formula  symmetry  case  functional  result
CaB2O4  Pbcn  (101) surface, ending in half a plane of O over BO, O, BO, 2 Ca, BO, O, BO and 2 O  r2SCAN  out-of-plane displacement of outer oxygen atoms (positive away from the slab centre) -0.42 Å
Ta4AlC3 MAX phase  -  (10-10) face, terminated by Al (out of Ta4Al) over 4 Ta (out of Ta4Al) and 6 C  r2SCAN  out-of-plane displacement of outer aluminum atoms (positive away from the slab centre) -0.11 Å
BaSrTiSe4  P2_1/m  (10-1) face, terminated by Sr over Se  r2SCAN+rVV10  out-of-plane displacement of outer strontium atoms (positive away from the slab centre) -0.26 Å
Mn3Pd5  Cmmm  (110) face, terminated by half a layer of MnPd over Pd  r2SCAN  out-of-plane displacement of outer palladium atoms (positive away from the slab centre) -0.12 Å; out-of-plane displacement of outer manganese atoms (positive away from the slab centre) -0.16 Å
HgCd2S3  Cmc2_1  (010) face, terminated by HgCd2S3 over HgCd2S3  r2SCAN+rVV10  out-of-plane displacement of outer sulfur atoms (positive away from the slab centre) 0.18 Å; out-of-plane displacement of outer mercury atoms (positive away from the slab centre) -0.59 Å; out-of-plane displacement of outer cadmium atoms (positive away from the slab centre) -0.60 Å
Sc3RuZn2  P4/mmm  (101) face, terminated by ScZn over ScRu  r2SCAN  out-of-plane displacement of outer zinc atoms (positive away from the slab centre) 0.12 Å; out-of-plane displacement of outer scandium atoms (positive away from the slab centre) -0.03 Å
KAsO3  P212121  (010) surface, ending in O over O  r2SCAN  out-of-plane displacement of outer oxygen atoms (positive away from the slab centre) -0.31 Å
Ta10Ga6C  P-31m  (10-11) surface, ending in Ta over TaGa  r2SCAN  out-of-plane displacement of outer tantalum atoms (positive away from the slab centre) -0.45 Å
SrZnPF  P4/nmm  (101) surface, ending in Sr over ZnF  r2SCAN  out-of-plane displacement of outer strontium atoms (positive away from the slab centre) -0.19 Å
barium manganese arsenide (BaMn2As2)  I4/mmm  (103) face, terminated by Mn over As  r2SCAN  out-of-plane displacement of outer manganese atoms (positive away from the slab centre) -0.19 Å
CaNi5  P6/mmm  (10-11) face, terminated by half a layer of Ni over Ni and CaNi2  r2SCAN  out-of-plane displacement of outer nickel atoms (positive away from the slab centre) -0.11 Å
BaZn2Sb2  Pnma  (100) surface, ending in Ba over Sb  r2SCAN+rVV10  out-of-plane displacement of outer barium atoms (positive away from the slab centre) -0.55 Å
Pt4Si  P4/nmm  (100) surface, ending in Pt4Si over Pt4Si  r2SCAN  out-of-plane displacement of outer silicon atoms (positive away from the slab centre) 0.05 Å
NiCu  R-3m  (01-12) face, terminated by NiCu over NiCu  r2SCAN  out-of-plane displacement of outer nickel atoms (positive away from the slab centre) -0.16 Å; out-of-plane displacement of outer copper atoms (positive away from the slab centre) -0.04 Å
Rb3BP2  C2/c  (110) face, terminated by RbP over Rb  r2SCAN+rVV10  out-of-plane displacement of outer phosphorus atoms (positive away from the slab centre) -0.32 Å; out-of-plane displacement of outer rubidium atoms (positive away from the slab centre) 0.10 Å
Ni2CuZn3  P4/mmm  (100) surface, ending in half a plane of Zn over Ni2Cu  r2SCAN  out-of-plane displacement of outer zinc atoms (positive away from the slab centre) -0.07 Å